Compound, Method, Remark, Result
isolated Nb adatom at a close-packed step edge of Cu(100), RPBE, "the same calculation in r2SCAN+rVV10 missed its lab check on barriers; the adatom is metastable, as it's lower once it enters or rearranges the surface; functionals disagree on its spin", "energy barrier for adatom hops across the upper terrace 0.543 eV; step-edge diffusion barrier (hopping along the step's foot) 0.303 eV; E_hop for descent over the step (from the upper edge) 1.094 eV; ES barrier for descent by hopping, E_saddle(step) − E_saddle(terrace) 0.634 eV; interlayer diffusion barrier by the exchange (push-out) mechanism, from the upper step edge 0.290 eV; Schwoebel barrier for exchange at the step edge (descent saddle less terrace saddle) -0.170 eV"
isolated Zn adatom at a close-packed step edge of V(110), r2SCAN+rVV10, this method missed its lab check on barriers; the program warned about an electronic state, "energy barrier for adatom hops across the upper terrace 0.180 eV; E_hop for descent over the step (from the upper edge) 0.740 eV; ES barrier for descent by hopping, E_saddle(step) − E_saddle(terrace) 0.706 eV; interlayer diffusion barrier by the exchange (push-out) mechanism, from the upper step edge 0.452 eV; Schwoebel barrier for exchange at the step edge (descent saddle less terrace saddle) 0.418 eV"
"one In adatom at the A step of Au(111), the step with a square microfacet", DFT-PBEsol, the same calculation in r2SCAN+rVV10 missed its lab check on barriers, "energy barrier for adatom hops across the upper terrace 0.075 eV; step-edge diffusion barrier (hopping along the step's foot) 0.307 eV; E_hop for descent over the step (from the upper edge) 0.124 eV; ES barrier for descent by hopping, E_saddle(step) − E_saddle(terrace) 0.025 eV; interlayer diffusion barrier by the exchange (push-out) mechanism, from the upper step edge 0.145 eV; Schwoebel barrier for exchange at the step edge (descent saddle less terrace saddle) 0.046 eV"
"one Ag adatom at the A step of Ir(111), the step with a square microfacet", RPBE, the same calculation in r2SCAN+rVV10 missed its lab check on barriers, "energy barrier for adatom hops across the upper terrace 0.089 eV; step-edge diffusion barrier (hopping along the step's foot) 0.301 eV; E_hop for descent over the step (from the upper edge) 0.076 eV; ES barrier for descent by hopping, E_saddle(step) − E_saddle(terrace) -0.026 eV"
isolated Ni adatom at a close-packed step edge of Pt(100), DFT-PBEsol, the same calculation in r2SCAN+rVV10 missed its lab check on barriers, "energy barrier for adatom hops across the upper terrace 1.044 eV; step-edge diffusion barrier (hopping along the step's foot) 0.757 eV; E_hop for descent over the step (from the upper edge) 1.170 eV; ES barrier for descent by hopping, E_saddle(step) − E_saddle(terrace) 0.139 eV; interlayer diffusion barrier by the exchange (push-out) mechanism, from the upper step edge 1.067 eV; Schwoebel barrier for exchange at the step edge (descent saddle less terrace saddle) 0.037 eV"
isolated Cu adatom at the B-type step (triangular microfacet) on Ag(111), RPBE, the same calculation in r2SCAN+rVV10 missed its lab check on barriers, "energy barrier for adatom hops across the upper terrace 0.070 eV; step-edge diffusion barrier (hopping along the step's foot) 0.240 eV; E_hop for descent over the step (from the upper edge) 0.315 eV; ES barrier for descent by hopping, E_saddle(step) − E_saddle(terrace) 0.225 eV; interlayer diffusion barrier by the exchange (push-out) mechanism, from the upper step edge 0.123 eV; Schwoebel barrier for exchange at the step edge (descent saddle less terrace saddle) 0.033 eV"
isolated Ru adatom at a close-packed step edge of Pd(100), DFT-PBEsol, "the same calculation in r2SCAN+rVV10 missed its lab check on barriers; the adatom is metastable, as it's lower once it enters or rearranges the surface", "energy barrier for adatom hops across the upper terrace 1.186 eV; step-edge diffusion barrier (hopping along the step's foot) 0.791 eV; E_hop for descent over the step (from the upper edge) 1.510 eV; ES barrier for descent by hopping, E_saddle(step) − E_saddle(terrace) 0.418 eV; interlayer diffusion barrier by the exchange (push-out) mechanism, from the upper step edge 0.347 eV; Schwoebel barrier for exchange at the step edge (descent saddle less terrace saddle) -0.745 eV"
"single Ru adatom at an A step (with a square microfacet), with Ni in every third site of its edge, of Ru(0001)", r2SCAN+rVV10, this method missed its lab check on barriers; the program warned about an electronic state; functionals disagree on its spin; the slab's magnetism may be an artefact; the added element's arrangement is assumed, "energy barrier for adatom hops across the upper terrace 0.614 eV; step-edge diffusion barrier (hopping along the step's foot) 1.236 eV; E_hop for descent over the step (from the upper edge) 0.883 eV; ES barrier for descent by hopping, E_saddle(step) − E_saddle(terrace) 0.569 eV; interlayer diffusion barrier by the exchange (push-out) mechanism, from the upper step edge 0.474 eV; Schwoebel barrier for exchange at the step edge (descent saddle less terrace saddle) 0.159 eV"
a single Zr adatom at an A step (with a square microfacet) of Ni(111), RPBE, the same calculation in r2SCAN+rVV10 missed its lab check on barriers, "energy barrier for adatom hops across the upper terrace 0.089 eV; step-edge diffusion barrier (hopping along the step's foot) 0.206 eV; E_hop for descent over the step (from the upper edge) 0.869 eV; ES barrier for descent by hopping, E_saddle(step) − E_saddle(terrace) 1.060 eV; interlayer diffusion barrier by the exchange (push-out) mechanism, from the upper step edge 0.141 eV; Schwoebel barrier for exchange at the step edge (descent saddle less terrace saddle) 0.331 eV"
a single Ni adatom at a close-packed step of Ta(110), DFT-PBEsol, the same calculation in r2SCAN+rVV10 missed its lab check on barriers, "energy barrier for adatom hops across the upper terrace 0.520 eV; step-edge diffusion barrier (hopping along the step's foot) 0.512 eV; E_hop for descent over the step (from the upper edge) 1.181 eV; ES barrier for descent by hopping, E_saddle(step) − E_saddle(terrace) 0.763 eV; interlayer diffusion barrier by the exchange (push-out) mechanism, from the upper step edge 0.801 eV; Schwoebel barrier for exchange at the step edge (descent saddle less terrace saddle) 0.383 eV"
isolated Mo adatom at the B-type step (triangular microfacet) on Re(0001), RPBE, the same calculation in r2SCAN+rVV10 missed its lab check on barriers, "energy barrier for adatom hops across the upper terrace 0.310 eV; step-edge diffusion barrier (hopping along the step's foot) 0.273 eV; E_hop for descent over the step (from the upper edge) 1.286 eV; ES barrier for descent by hopping, E_saddle(step) − E_saddle(terrace) 1.003 eV; interlayer diffusion barrier by the exchange (push-out) mechanism, from the upper step edge 0.900 eV; Schwoebel barrier for exchange at the step edge (descent saddle less terrace saddle) 0.618 eV"